Task: estimate the r2SCAN+rVV10 result for Ni2Si(001) deposited on PtCoO2(0001).
Answer: interfacial work of separation 5.68 J/m2, smallest cross-interface atomic separation 2.28 angstrom and contact potential -0.27 eV

Q: What does r2SCAN+rVV10 give for Pd(001) on a Sr2TiO4(001) substrate (remark: this method failed a lab check: a work of adhesion's change between two substrates)?
A: The interfacial work of separation is 1.24 J/m2, the work of adhesion W_ad (at most 2γ_metal) is 1.24 J/m2 and the Young contact angle θ_Y is 114 degrees.

Task: estimate the r2SCAN+rVV10 result for YZn(100) deposited on TaMoN(001).
Answer: interfacial work of separation 2.58 J/m2, smallest cross-interface atomic separation 2.41 angstrom and contact potential 0.61 eV

Q: What does r2SCAN+rVV10 give for Sc(0001) on ZrSiO4(100) (zircon structure) (remark: this method failed its lab check)?
A: The interfacial work of separation is 1.96 J/m2, the work of adhesion W_ad (at most 2γ_metal) is 1.96 J/m2 and the Young contact angle θ_Y is 72 degrees.

Task: estimate the r2SCAN+rVV10 result for ScSi(010) deposited on rhombohedral Ga2O3(10-11) (remark: this method failed a lab check: work of separation).
Answer: interfacial work of separation 2.21 J/m2

Q: What does r2SCAN+rVV10 give for Pd(111) deposited on Nb3Pt(111)?
A: The interfacial work of separation is 4.73 J/m2, the smallest cross-interface atomic separation is 2.51 angstrom and the contact potential is 1.42 eV.

Q: What does r2SCAN+rVV10 give for P6422 TaSi2(0001) on P3121 AlAsO4(0001) (remark: this method failed a lab check: work of separation)?
A: The interfacial work of separation is 1.43 J/m2.

Task: estimate the r2SCAN+rVV10 result for WN(10-10) deposited on InP(110) (remark: this method failed a lab check: work of separation).
Answer: interfacial work of separation 0.61 J/m2